Simulation summary

- Si solute at the Al Σ5(210)[001] STGB (fcc), 1.12 solutes per nm² of boundary: GGA-PBEsol (remark: the same calculation in r2SCAN missed its lab check) segregation energy at the most stable site, relative to the most stable site in bulk Al (negative = bound) -0.26 eV